## rhombohedral ScGa2AlO6 [R-3, rhombohedral], R-3 ordering, 100% unlike pairs
PBEsol results
remark: doubtful: it includes the strain energy of another functional's geometry
heat of formation: -2.65 eV per atom

## tetragonal NaTmO2 [I41/amd, tetragonal], -1.5% isotropic strain within the (001) plane
PBE results
net magnetization: 0.50 μB/atom

## tetragonal BaFeCoAs2 [I-4m2, tetragonal], +2% isotropic strain within the (001) plane
SCAN results
calculated electronic band gap: 0.00 eV

## rhombohedral BiSb3Te6 [R3m, rhombohedral]
PBE+D3(BJ) results
volume per atom: 32.0 Å^3/atom